Calculated properties

When MgGaF5 (C2221) (gap: G0W0, wavelength: 157, thickness: 500) is calculated with r2SCAN with independent particles and G0W0's gap, at long wavelengths, the static refractive index in the independent-particle approximation is 1.39 and the zero-frequency birefringence at the independent-particle level is 0.006.

When LaIn3S6 (P21/m) (gap: HSE06, wavelength: 589, thickness: 500) is calculated with r2SCAN with independent particles and HSE06's gap, at long wavelengths, the static refractive index in the independent-particle approximation is 2.71 and the zero-frequency birefringence at the independent-particle level is 0.064.

When SrV2O5 (Pmmn) (gap: HSE06, wavelength: 589, thickness: 500) is calculated with r2SCAN+U with independent particles and HSE06's gap, at long wavelengths, the static refractive index in the independent-particle approximation is 1.98 and the zero-frequency birefringence at the independent-particle level is 0.142.

We ran r2SCAN with independent particles and HSE06's gap, at long wavelengths on CaB2C6 (Fmm2) (gap: HSE06, wavelength: 589, thickness: 500) and found that its static refractive index in the independent-particle approximation is 3.04 and its zero-frequency birefringence at the independent-particle level is 1.509.

We ran r2SCAN with independent particles and G0W0's gap, at long wavelengths on Li4P2O7 (P-1) (gap: G0W0, wavelength: 150, thickness: 500) and found that its static refractive index in the independent-particle approximation is 1.47 and its zero-frequency birefringence at the independent-particle level is 0.015.

When Ag2SiS3 (Cmc21) (gap: HSE06, wavelength: 589, thickness: 500) is calculated with r2SCAN with independent particles and HSE06's gap, at long wavelengths, the static refractive index in the independent-particle approximation is 2.44 and the zero-frequency birefringence at the independent-particle level is 0.030.